r2SCAN+rVV10 predicts that CdTaAsO<sub>6</sub> (#149) has a conduction-band density of states effective mass of 0.44 m0, a m*<sub>e</sub> along the lightest axis of 0.36 m0, a largest principal value of the conduction-band effective mass tensor of 0.70 m0, a vertical energy gap from the conduction band edge to the next band up of 2.27 eV, a m*<sub>DOS</sub>,h of 8.96 m0 and a hole effective mass in the lightest direction of 1.51 m0.